Compound, Case, Functional, Average vanadium–oxygen bond length [Å], Minimum intermolecular O–H distance [Å], Shortest intermolecular C···C distance [Å], Minimum intermolecular C–H distance [Å], Minimum intermolecular V–C distance [Å]
solid-phase V(acac)3 (acac = acetylacetonate), "molecular crystal, space group P21/c", rev-vdW-DF2, 1.975, 2.32, 3.24, 2.75, 4.14